Simulation summary

## magnesium vanadium oxide (MgV₃O₄) [No. 12]
DFT-r2SCAN results
V/N: 9.7 Å^3/atom

## titanium molybdenum boride (TiMoB₄) [No. 191]
DFT-r2SCAN results
V/N: 8.6 Å^3/atom

## lutetium titanium gallium nitride (Lu₂Ti₄Ga₃N₃) [No. 63]
DFT-PBEsol results
V/N: 13.8 Å^3/atom

## tungsten rhenium carbide (W₂ReC₃) [No. 187]
DFT-r2SCAN results
V/N: 10.2 Å^3/atom

## tantalum chromium germanide (Ta₂Cr₃Ge) [No. 194]
DFT-r2SCAN results
V/N: 13.9 Å^3/atom

## W6RuC7 [R3m]
DFT-r2SCAN results
V/N: 10.6 Å^3/atom

## thallium gallium oxide (TlGa₃O₆) [No. 33]
r²SCAN+rVV10 results
V/N: 11.2 Å^3/atom

## ordered Ba₁.₅Sr₀.₅PbTiO₆ [No. 148]
DFT-r2SCAN results
V/N: 13.9 Å^3/atom

## Sc₂Ti₅B₈C₃ [No. 164]
r²SCAN+rVV10 results
V/N: 9.5 Å^3/atom

## Th-Cu-Sn compound ThCuSn [No. 194]
r²SCAN+rVV10 results
V/N: 23.5 Å^3/atom

## CuAl₂SiBS₇ [No. 144]
DFT-r2SCAN results
V/N: 21.3 Å^3/atom

## C14 CrBe₂
DFT-PBEsol results
V/N: 8.7 Å^3/atom

## SrLa5Al5MoO18 [P4mm]
DFT-r2SCAN results
V/N: 11.2 Å^3/atom

## Na₃Mg₂Zn₂Al₃S₁₀ [No. 122]
DFT-r2SCAN results
V/N: 22.0 Å^3/atom

## LuTc₂SiC [No. 71]
DFT-r2SCAN results
V/N: 14.8 Å^3/atom

## In3ClF2 [R3]
r²SCAN+rVV10 results
V/N: 23.5 Å^3/atom

## orthorhombic magnesium germanium nitride [No. 33]
r²SCAN+rVV10 results
V/N: 11.7 Å^3/atom

## cesium carbide (CsC₉) [No. 191]
DFT-r2SCAN results
V/N: 14.5 Å^3/atom

## BiMgZnInO6 [R3]
DFT-r2SCAN results
V/N: 11.9 Å^3/atom

## Tl₆PbCd₉Te₆F₁₄ [No. 119]
r²SCAN+rVV10 results
V/N: 22.9 Å^3/atom

## diyttrium tricarbide [No. 220]
DFT-r2SCAN results
V/N: 14.0 Å^3/atom

## titanium tin nitride (Ti₅SnN) [No. 12]
DFT-r2SCAN results
V/N: 15.6 Å^3/atom

## calcium cobalt oxide (CaCo₂O₄) [No. 11]
DFT-r2SCAN results
V/N: 10.6 Å^3/atom

## bismuth rhenium oxide (Bi₂Re₃O₁₂) [No. 139]
DFT-r2SCAN results
V/N: 13.1 Å^3/atom